We ran DFT-PBEsol on the band of the Al-O stretch of O bonded to Al and two Hf (mixed with the skeletal bend at Hf bonded to six O; one mode per cell) at the reacting site after the step O-H* + AlEt3 → O-AlEt2* + C2H6 on hydroxylated m-HfO2(-111) with 2.3 terminal and 2.3 bridging OH groups per nm² (1.3 nm² per periodic cell) (remark: not checked against measurements; the product may have lower forms; rough, from few k-points) and found that its IR intensity per cell summed over both in-plane directions is 240 km/mol.
We ran rev-vdW-DF2 on the band of the antisymmetric Si-O stretch of O bonded to two Si (one mode per cell) at the reacting site before the step O-SiMe3* + MoO2Cl2 → O-MoO2Cl* + SiMe3Cl (earlier: SiMe3(NMe2) binds at O-H and loses NMe2 as HNMe2) on alpha-cristobalite SiO2 (101) surface carrying 4.9 × 10¹⁴ single silanols/cm² (1.6 nm² per periodic cell) (remark: not checked against measurements) and found that its surface-normal component of the infrared intensity per cell is 340 km/mol.
We ran DFT-PBEsol on the band of the antisymmetric C-H stretch of CH3 bonded to C (mixed with the antisymmetric C-H stretch of CH2 bonded to C and Zn; the 2nd highest in wavenumber of 3 such; one mode per cell) at the reacting site after the step ZnEt2 → ZnEt* + Et* on pristine Mo(110) (1.1 nm² per periodic cell) (remark: not checked against measurements; the product may have lower forms) and found that its surface-normal component of the infrared intensity per cell is 0.1 km/mol.
We ran r²SCAN+rVV10 on the band of the rock of CH3 bonded to N (mixed with the antisymmetric N-C stretch of CH3 bonded to N; the 2nd highest in wavenumber of 4 such; 13 modes per cell) at the reacting site after the step Ta(NMe2)5 → Ta(NMe2)4* + NMe2* on pristine Ru(0001) (1.0 nm² per periodic cell) (remark: not checked against measurements; the product may have lower forms) and found that its surface-normal component of the infrared intensity per cell is 1.8 km/mol.
We ran r²SCAN+rVV10 on the band of the symmetric W-Cl stretch of Cl bonded to Ir and W (one mode per cell) at the reacting site after the step WCl5 → WCl4* + Cl* on pristine Ir(111) (1.0 nm² per periodic cell) (remark: not checked against measurements; this method's intensities are noisy here, and weak ones by twofold or more; the product may have lower forms) and found that its surface-normal component of the infrared intensity per cell is 3.3 km/mol.
When the band of the Si-Cl stretch of Cl bonded to Si (one mode per cell) at the reacting site before the step Cl* + H* → HCl(g) (at the two atoms of one dimer (Si-Cl and C-H)) on otherwise clean Si(001)-2×1 (2.4 nm² cell) is calculated with r²SCAN+rVV10 (remark: not checked against measurements), the surface-normal component of the infrared intensity per cell is 33 km/mol.
When the band of the bend of CH bonded to two C and Rh (mixed with the C-C stretch of CH bonded to two C and Rh; the 3rd highest in wavenumber of 6 such; 2 modes per cell) at the reacting site before the step C5H5* + H* → CpH (earlier: CpH dissociates at a bond to H) on bare Rh(111) (1.0 nm² cell) is calculated with rev-vdW-DF2 (remark: not checked against measurements), the surface-normal component of the infrared intensity per cell is 0.3 km/mol.
When the band of the scissor of NH2 bonded to Si (one mode per cell) at the reacting site before the step N-H* + SiHCl3 → N-SiHCl2* + HCl on β-Si3N4(0001) with 6.0 NH2/nm² and 6.0 NH/nm² (1.5 nm² per periodic cell) is calculated with DFT-PBEsol (remark: not checked against measurements), the surface-normal component of the infrared intensity per cell is 29 km/mol.